Q: What does scalar-relativistic r2SCAN give for an isolated system of one neutral phosphorus atom and one neutral krypton atom (most stable electronic state found)?
A: The highest occupied molecular orbital (HOMO) energy at r = 1.8 Å is -3.86 eV, the highest occupied molecular orbital (HOMO) energy at r = 2 Å is -4.02 eV, the highest occupied molecular orbital (HOMO) energy at r = 2.2 Å is -4.17 eV, the highest occupied molecular orbital (HOMO) energy at r = 2.4 Å is -4.39 eV, the highest occupied molecular orbital (HOMO) energy at r = 2.6 Å is -5.10 eV and the highest occupied molecular orbital (HOMO) energy at r = 2.8 Å is -5.63 eV.

Task: estimate the r²SCAN result for Zn at an interstitial site (Zn_{i}) in trigonal yttrium oxyfluoride.
Answer: zinc Bader net charge at a total defect charge of +2 1.30 e and zinc Bader net charge at a total defect charge of 0 0.22 e

Task: estimate the RPBE//rev-vdW-DF2 result for the cyclo-CH(SiH3)CHCHCHCH adsorption structure on CoSi(100) with Co/Si surface termination (remark: the same calculation in rev-vdW-DF2 missed its lab check; some starts fell apart, so it may be short-lived).
Answer: adsorbate binding energy (negative = attractive) -0.73 eV and formation energy w.r.t. SiH4(g) + CH4(g) + H2(g) 5.95 eV

Task: estimate the r2SCAN ΔSCF on r2SCAN+rVV10 geometries result for a surface Co atom (bonded to H and 9 Co, and to Si of the adsorbate; 0.1 Å above the adsorbate-free surface's top heavy atom) beside reacted SiH(NMe2)3 (split into C6H18N3Si (on Co) and H (on Co)) on pristine Co(0001) (θ = 1.19 nm⁻²) (remark: its lab check passed, but had no case like this; its calibration, in a metal, may not carry over; other products may be lower; about the mean of a spin-split line).
Answer: Co 2p3/2 XPS peak position on a Fermi-referenced binding-energy scale calibrated with one measured line 778.42 eV

Q: What does ωB97M-V//r2SCAN+rVV10 give for GaMe3 adsorbed on fluorinated monoclinic HfO2(001), with 7.6 bridging F per nm² (non-dissociative adsorption, θ = 0.95 nm⁻²) (remark: not checked against measurements; one of several forms of this termination; the surface is metastable, as it has a lower form)?
A: The electronic adsorption energy ΔE_ads, exothermic negative is -1.15 eV.

Q: What does r2SCAN+rVV10 give for monoclinic (P21/c) ZrO2 with Ce on 6.25% of the cation sites (stress-free, one quasi-random Zr30Ce2O64 cell)?
A: The mean q_B(Ce) is 2.41 e, the mean q_B(Zr) is 2.68 e and the mean q_B(O) is -1.33 e.

Task: estimate the r2SCAN molecular dynamics result for one impact of a neutral 35 eV Ar atom on SiO2 (amorphous, 1.4 free OH/nm²) (incident along the normal, aimed at a point 0.1 Å from the highest Si atom, on a line that passes 1.28 Å from O at the top and 1.96 Å from H 0.1 Å above the top, slab at 0 K, depths below the host's highest atom, negative above it) (remark: one trajectory, not a mean; a learned potential made the glass).
Answer: E_kin of the slab at 1 fs 0.00 eV, E_kin of the slab at 6 fs 0.00 eV, E_kin of the slab at 11 fs 0.04 eV, E_kin of the slab at 16.3 fs 0.97 eV, E_kin of the slab at 22.5 fs 6.95 eV and E_kin of the slab at 24 fs 9.43 eV

Task: estimate the RPBE-D3//r2SCAN+rVV10 result for H2O/hydroxylated m-ZrO2(001), bridging OH density 7.5 nm⁻² (non-dissociative adsorption, θ = 0.93 nm⁻²) (remark: not checked against measurements).
Answer: electronic adsorption energy ΔE_ads, exothermic negative -0.69 eV

Task: estimate the r²SCAN result for Pt on Ga's site in wurtzite GaN (space group P63mc) (net spin 3 μB at charge 0 and 2 μB at charge -1) (remark: the carrier changes its orbital on the way; such barriers missed their lab check, and real ones can be far lower).
Answer: activation barrier for capture of an electron at charge 0, Marcus model 0.01 eV, classical hole-capture energy barrier from the crossing of the configuration-coordinate curves, initial charge -1 0.84 eV and non-radiative hole-capture barrier by Marcus theory, starting from charge state -1 0.74 eV

Q: What does LC-ωPBE-D3(BJ)/SMD//B3LYP-D4 give for the aqueous cleavage of the Si-O bond of Si(OSiH3)F2-OSiH3 (a cluster model of SiO2) by HF (no further explicit waters, etchant at 1 mol/L, associative path) (remark: this method missed its lab check; the change with temperature is unreliable)?
A: The decadic logarithm of the Eyring–Polanyi rate per bond in s⁻¹ at 80 °C with etchant at 1 mol dm⁻³ is -4.4.

Q: What does r²SCAN give for chlorine impurity at the Σ5 (310)[001] symmetric tilt boundary in fcc rhodium (substitutional at Rh site, 1.09 solute atoms/nm²) (remark: the solute changed the boundary's structure)?
A: The minimum Cl-Rh distance is 2.34 Å, the Bader-analysis charge state of the chlorine solute (negative = electrons gained) is -0.44 e and the GB expansion along the plane normal, referenced to the clean GB is 0.02 Å.

Task: estimate the r2SCAN+rVV10 result for the reaction HfCl4 → HfCl3* + Cl* at a full inhibitor layer of thiophene (bound by thiophene → C4H4S*; 2.5 per nm²), less one molecule per cell, on bare Ru(0001) (1.57 nm² cell) (remark: not checked against measurements; an unconfirmed saddle).
Answer: ΔE‡ relative to the separated reactants -2.38 eV and change in transition-state energy due to the inhibitor (inhibited − uninhibited, most favorable site on each) 0.44 eV